In-Zn-O in the amorphous phase (In:Zn at. ratio 1:5), O atom (neighbours Zn at 1.94 Å (which has 4 O), Zn at 2.04 Å (4 O), Zn at 2.05 Å (5 O), In at 2.06 Å (5 O)), pristine, quenched model 4 | r²SCAN (remark: not checked against measurements; a learned potential made the glass) | O 1s binding energy shift in the initial-state approximation, relative to the O mean in the pristine film 0.06 eV